r2SCAN gives a Zn atom occupying an In lattice site in InSc3S in R-3m (1 in 7) a unit cell dimension a of 6.788 angstrom, a c lattice constant of 8.313 angstrom, a mean dopant–neighbour distance over the 12 closest atoms of 3.359 angstrom and a change in cell volume per atom of -0.314 %.

r²SCAN+D3(BJ) gives a Mg atom occupying a Si lattice site in orthorhombic silicon(IV) sulfide (1 in 12) a unit cell dimension a of 5.284 angstrom, a b of 9.912 angstrom, a c lattice constant of 5.589 angstrom, a mean dopant–neighbour distance over the 4 closest atoms of 2.426 angstrom and a change in cell volume per atom of 0.519 %.

r2SCAN gives an As atom occupying a Cr lattice site in cubic chromium(III) nitride (1 in 16) (remark: not the ground state) a unit cell dimension a of 4.194 angstrom, a mean dopant–neighbour distance over the 6 closest atoms of 2.079 angstrom and a change in cell volume per atom of 0.816 %.

r2SCAN gives an In atom occupying a Bi lattice site in BiGa3 in P4mm (1 in 8) a unit cell dimension a of 3.911 angstrom, a c lattice constant of 5.950 angstrom, a mean dopant–neighbour distance over the 8 closest atoms of 3.051 angstrom and a change in cell volume per atom of 0.711 %.